formula	system	method	remark	result
SiH3 adsorbed on Si-terminated NiSi2(111) precovered with 7.8 Cl per nm²	1.15 nm² of surface per periodic cell	rev-vdW-DF2	this method missed its lab check on clean surfaces; the surface itself rearranges; the layer rearranges into a higher form than its reference, and a lower one may exist	formation energy (against SiH4(g) and H2(g)) 0.73 eV; change in adsorption energy from the clean surface (positive if weaker) 1.38 eV
amorphous In-Ga-O with In:Ga = 1:5	O atom (bonded to 3 Ga; 3.85 Å from the defect) at an O vacancy (charge +2; the missing O was bonded to 3 Ga; nearest metals Ga at 1.9 Å, Ga at 1.9 Å, Ga at 2.0 Å, Ga at 3.5 Å and Ga at 3.6 Å)	HSE06 on r2SCAN geometries	such values missed their lab check; a learned potential made the glass	quadrupole coupling C_Q of ¹⁷O 5.04 MHz